* Nb2O5 (space group Fdd2): PBEsol lattice parameter b 21.77 angstrom, density ρ 2.615 g/cc, average nearest-neighbor distance 1.794 angstrom; vs lab value: Nb2O5 (phase not stated): density 4.47 g/cm³ (theoretical (fully dense))